First-principles data

Crystal, Space group, Theory, Remark, Energy of mixing from LuPtP and LuPdP in the P-6m2 structure [meV/atom]
monoclinic Lu2 P2 Pd1 Pt1, Cm, SOGGA, doubtful: it includes the strain energy of another functional's geometry, -0.025